crystal & space group & theory & result \\
\hline
α-aluminum oxide & - & G0W0 from r²SCAN & computed minimum direct gap minus fundamental gap from G0W0, excluding exciton binding 0.00 eV \\
Tl3AsSe4 & Pnma & DFT (r2SCAN) & incompressibility 17 GPa \\